Calculated properties

| Compound | Case | Functional | Remark | Result |
|---|---|---|---|---|
| free-standing (001) slab of polar orthorhombic (Pca21) ZrO2 with 6 cation layers | polar axis c, 1×2 cell, 2 OH⁻ on the positive face and 2 H⁺ on the negative face, co-doped with 1 Ta for Zr and 1 N for O per 53 Å² cell, dopants in the middle layers | r2SCAN+rVV10 | not checked against measurements | layer-resolved mean bond-vector change on doping, cation layer 1 from the positive polar surface 0.01 Å; layer-resolved mean bond-vector change on doping, cation layer 2 from the positive polar surface 0.01 Å; layer-resolved mean bond-vector change on doping, cation layer 3 from the positive polar surface 0.04 Å; layer-resolved mean bond-vector change on doping, cation layer 4 from the positive polar surface 0.07 Å; layer-resolved mean bond-vector change on doping, cation layer 5 from the positive polar surface 0.07 Å; layer-resolved mean bond-vector change on doping, cation layer 6 from the positive polar surface 0.04 Å |
| vacuum-separated ZrO2 (-111) slab containing 6 cation layers and constructed from the monoclinic structure (space group P21/c) | 2×1 surface cell, unpassivated surfaces, 2 Al_Zr and 1 V_O per 89 Å² supercell, dopants in the central layers of the slab | r2SCAN+rVV10 | not checked against measurements | average bond-vector distortion on doping, cation layer 1 from the surface, two-face average 0.04 Å; average bond-vector distortion on doping, cation layer 2 from the surface, two-face average 0.07 Å; average bond-vector distortion on doping, cation layer 3 from the surface, two-face average 0.20 Å |
| isolated slab with 6 metal-atom layers built from bulk P42/nmc ZrO2 in the (101) orientation | hkl in the 3.6 × 3.6 × 5.2 Å setting, 1×2 supercell, unpassivated, 2 La-substituted Zr sites and 1 O vacancy per 91 Å² cell, dopants in the second cation layer | r2SCAN+rVV10 | not checked against measurements | layer-resolved mean bond-vector change on doping, cation layer 1 from the dopant side 0.46 Å; layer-resolved mean bond-vector change on doping, cation layer 2 from the dopant side 0.30 Å; layer-resolved mean bond-vector change on doping, cation layer 3 from the dopant side 0.12 Å; layer-resolved mean bond-vector change on doping, cation layer 4 from the dopant side 0.05 Å; layer-resolved mean bond-vector change on doping, cation layer 5 from the dopant side 0.04 Å; layer-resolved mean bond-vector change on doping, cation layer 6 from the dopant side 0.05 Å |
| a free-standing (001) film of 6 cation layers cut from polar orthorhombic (Pca21) HfO2 | polar axis c, 1×2 cell, with 2 × (OH⁻ added on the positive face and H⁺ added on the negative face), doped with 1 Nb for Hf and 1 N for O per 52 Å² cell, dopants in the outermost cation layer at the polarization's negative face | r2SCAN+rVV10 | not checked against measurements | layer-resolved mean bond-vector change on doping, cation layer 1 from the positive polar surface 0.00 Å; layer-resolved mean bond-vector change on doping, cation layer 2 from the positive polar surface 0.00 Å; layer-resolved mean bond-vector change on doping, cation layer 3 from the positive polar surface 0.00 Å; layer-resolved mean bond-vector change on doping, cation layer 4 from the positive polar surface 0.01 Å; layer-resolved mean bond-vector change on doping, cation layer 5 from the positive polar surface 0.05 Å; layer-resolved mean bond-vector change on doping, cation layer 6 from the positive polar surface 0.11 Å |
| vacuum-separated HfO2 (-111) slab containing 6 cation layers and constructed from the monoclinic structure (space group P21/c) | 1 substitutional Mg (surface-layer Hf site) and 1 V_O per 44 Å² supercell, clean slab | r2SCAN+rVV10 | not checked against measurements | layer-resolved mean bond-vector change on doping, cation layer 1 from the dopant side 0.43 Å; layer-resolved mean bond-vector change on doping, cation layer 2 from the dopant side 0.09 Å; layer-resolved mean bond-vector change on doping, cation layer 3 from the dopant side 0.03 Å; layer-resolved mean bond-vector change on doping, cation layer 4 from the dopant side 0.01 Å; layer-resolved mean bond-vector change on doping, cation layer 5 from the dopant side 0.01 Å; layer-resolved mean bond-vector change on doping, cation layer 6 from the dopant side 0.01 Å |
| vacuum-separated Hf0.5Zr0.5O2 (-111) slab containing 6 cation layers and constructed from the monoclinic structure (space group P21/c) | Hf and Zr alternating by plane, 2×1 in-plane cell, bare surfaces, substitutional La on Hf (2) and O vacancies (1) per 88 Å² cell, dopants in the middle of the film | r2SCAN+rVV10 | not checked against measurements | average bond-vector distortion on doping, cation layer 1 from the surface, two-face average 0.01 Å; average bond-vector distortion on doping, cation layer 2 from the surface, two-face average 0.06 Å; average bond-vector distortion on doping, cation layer 3 from the surface, two-face average 0.21 Å |
| free-standing (001) slab of polar orthorhombic (Pca21) HfO2 with 6 cation layers | polar axis [001], 1×2 slab with 2 OH⁻ added to the positively poled face and 2 H⁺ to the negatively poled face, 1 Hf replaced by Ca and 1 O removed per 52 Å² cell, Ca in the outermost cation layer of the positively poled face | r2SCAN+rVV10 | not checked against measurements | layer-resolved mean bond-vector change on doping, cation layer 1 from the positive polar surface 0.91 Å; layer-resolved mean bond-vector change on doping, cation layer 2 from the positive polar surface 0.27 Å; layer-resolved mean bond-vector change on doping, cation layer 3 from the positive polar surface 0.07 Å; layer-resolved mean bond-vector change on doping, cation layer 4 from the positive polar surface 0.03 Å; layer-resolved mean bond-vector change on doping, cation layer 5 from the positive polar surface 0.02 Å; layer-resolved mean bond-vector change on doping, cation layer 6 from the positive polar surface 0.01 Å |
| vacuum-separated HfO2 (001) slab containing 6 cation layers and constructed from the monoclinic structure (space group P21/c) | p(2×1), clean surfaces, 1 Al on Hf sites plus 1 H interstitial per 53 Å², dopants in the central layers | r2SCAN+rVV10 | not checked against measurements | average bond-vector distortion on doping, cation layer 1 from the surface, two-face average 0.03 Å; average bond-vector distortion on doping, cation layer 2 from the surface, two-face average 0.07 Å; average bond-vector distortion on doping, cation layer 3 from the surface, two-face average 0.13 Å |
| vacuum-separated Hf0.5Zr0.5O2 (-111) slab containing 6 cation layers and constructed from the monoclinic structure (space group P21/c) | Hf and Zr on alternating planes, bare faces, 2 Ga_Hf + 1 V_O in each 44 Å² cell, dopants at the film centre | r2SCAN+rVV10 | not checked against measurements | average bond-vector distortion on doping, cation layer 1 from the surface, two-face average 0.07 Å; average bond-vector distortion on doping, cation layer 2 from the surface, two-face average 0.12 Å; average bond-vector distortion on doping, cation layer 3 from the surface, two-face average 0.30 Å |
| a free-standing (-111) film of 6 cation layers cut from monoclinic (P21/c) HfO2 | bare, doped with 2 Gd for Hf and 1 O vacancy per 44 Å² cell, dopants in the outermost cation layer | r2SCAN+rVV10 | not checked against measurements | layer-resolved mean bond-vector change on doping, cation layer 1 from the dopant side 0.47 Å; layer-resolved mean bond-vector change on doping, cation layer 2 from the dopant side 0.08 Å; layer-resolved mean bond-vector change on doping, cation layer 3 from the dopant side 0.02 Å; layer-resolved mean bond-vector change on doping, cation layer 4 from the dopant side 0.01 Å; layer-resolved mean bond-vector change on doping, cation layer 5 from the dopant side 0.01 Å; layer-resolved mean bond-vector change on doping, cation layer 6 from the dopant side 0.01 Å |
| P-3m1 hexagonal La2O3 (0001) film, free-standing, 6 cation layers | indexed on a 3.9 × 3.9 × 6.1 Å cell, 2×2 cell, bare, doped with 1 Hf for La and 1 N for O per 53 Å² cell, dopants in the outermost cation layer | r2SCAN+rVV10 | not checked against measurements; includes a lasting rearrangement of the host | layer-resolved mean bond-vector change on doping, cation layer 1 from the dopant side 1.61 Å; layer-resolved mean bond-vector change on doping, cation layer 2 from the dopant side 0.62 Å; layer-resolved mean bond-vector change on doping, cation layer 3 from the dopant side 0.26 Å; layer-resolved mean bond-vector change on doping, cation layer 4 from the dopant side 0.05 Å; layer-resolved mean bond-vector change on doping, cation layer 5 from the dopant side 0.02 Å; layer-resolved mean bond-vector change on doping, cation layer 6 from the dopant side 0.02 Å |
| free-standing wurtzite (P6_3mc) ZnO(0001) slab with 7 cation layers | 2×2 cell, with 2 × (OH⁻ added on the positive face and H⁺ added on the negative face), doped with 2 N for O and 1 O vacancy per 36 Å² cell, dopants in the outermost cation layer at the polarization's positive face | r2SCAN+rVV10 | not checked against measurements | layer-resolved mean bond-vector change on doping, cation layer 1 from the positive polar surface 0.77 Å; layer-resolved mean bond-vector change on doping, cation layer 2 from the positive polar surface 0.12 Å; layer-resolved mean bond-vector change on doping, cation layer 3 from the positive polar surface 0.04 Å; layer-resolved mean bond-vector change on doping, cation layer 4 from the positive polar surface 0.01 Å; layer-resolved mean bond-vector change on doping, cation layer 5 from the positive polar surface 0.01 Å; layer-resolved mean bond-vector change on doping, cation layer 6 from the positive polar surface 0.00 Å |
| vacuum-separated ZrO2 (-111) slab containing 6 cation layers and constructed from the monoclinic structure (space group P21/c) | bare, outermost cation layer doped with 1 Nb on Zr and 1 N on O sites per 44 Å² cell | r2SCAN+rVV10 | not checked against measurements | layer-resolved mean bond-vector change on doping, cation layer 1 from the dopant side 0.10 Å; layer-resolved mean bond-vector change on doping, cation layer 2 from the dopant side 0.04 Å; layer-resolved mean bond-vector change on doping, cation layer 3 from the dopant side 0.02 Å; layer-resolved mean bond-vector change on doping, cation layer 4 from the dopant side 0.01 Å; layer-resolved mean bond-vector change on doping, cation layer 5 from the dopant side 0.01 Å; layer-resolved mean bond-vector change on doping, cation layer 6 from the dopant side 0.01 Å |
| a free-standing (001) film of 6 cation layers cut from polar orthorhombic (Pca21) ZrO2 | polar axis c, 1×2 cell, with 2 × (OH⁻ added on the positive face and H⁺ added on the negative face), doped with 1 Ti for Zr per 53 Å² cell, dopants in the outermost cation layer at the polarization's negative face | r2SCAN+rVV10 | not checked against measurements | layer-resolved mean bond-vector change on doping, cation layer 1 from the positive polar surface 0.00 Å; layer-resolved mean bond-vector change on doping, cation layer 2 from the positive polar surface 0.00 Å; layer-resolved mean bond-vector change on doping, cation layer 3 from the positive polar surface 0.00 Å; layer-resolved mean bond-vector change on doping, cation layer 4 from the positive polar surface 0.01 Å; layer-resolved mean bond-vector change on doping, cation layer 5 from the positive polar surface 0.05 Å; layer-resolved mean bond-vector change on doping, cation layer 6 from the positive polar surface 0.12 Å |
| free-standing (111) slab of polar orthorhombic (Pca21) Hf0.5Zr0.5O2 with 6 cation layers | polar along c, Hf and Zr alternating plane by plane, 1×2 supercell, 2 OH⁻ added to the positive end and 2 H⁺ added to the negative end of the polarization, 2 Y replacing Hf and 1 missing O per 91 Å² cell, dopants placed in the outermost cation layer at the positive end | r2SCAN+rVV10 | not checked against measurements; includes a lasting rearrangement of the host | layer-resolved mean bond-vector change on doping, cation layer 1 from the positive polar surface 0.37 Å; layer-resolved mean bond-vector change on doping, cation layer 2 from the positive polar surface 0.07 Å; layer-resolved mean bond-vector change on doping, cation layer 3 from the positive polar surface 0.02 Å; layer-resolved mean bond-vector change on doping, cation layer 4 from the positive polar surface 0.00 Å; layer-resolved mean bond-vector change on doping, cation layer 5 from the positive polar surface 0.00 Å; layer-resolved mean bond-vector change on doping, cation layer 6 from the positive polar surface 0.00 Å |
| a free-standing (100) film of 6 cation layers cut from polar orthorhombic (Pca21) HfO2 | polar axis c, 1×2 cell, bare, doped with 2 Y for Hf and 1 O vacancy per 51 Å² cell, dopants in the middle layers | r2SCAN+rVV10 | not checked against measurements; the doped film is only metastable | average bond-vector distortion on doping, cation layer 1 from the surface, two-face average 0.18 Å; average bond-vector distortion on doping, cation layer 2 from the surface, two-face average 0.21 Å; average bond-vector distortion on doping, cation layer 3 from the surface, two-face average 0.23 Å |
| free-standing wurtzite (P6_3mc) GaN(0001) slab with 7 cation layers | 2×2 slab, 3 OH⁻ on the positive face and 3 H⁺ on the negative face, 1 Al on the Ga sublattice of the middle layers per 35 Å² cell | r2SCAN+rVV10 | not checked against measurements | layer-resolved mean bond-vector change on doping, cation layer 1 from the positive polar surface 0.00 Å; layer-resolved mean bond-vector change on doping, cation layer 2 from the positive polar surface 0.00 Å; layer-resolved mean bond-vector change on doping, cation layer 3 from the positive polar surface 0.02 Å; layer-resolved mean bond-vector change on doping, cation layer 4 from the positive polar surface 0.03 Å; layer-resolved mean bond-vector change on doping, cation layer 5 from the positive polar surface 0.01 Å; layer-resolved mean bond-vector change on doping, cation layer 6 from the positive polar surface 0.00 Å |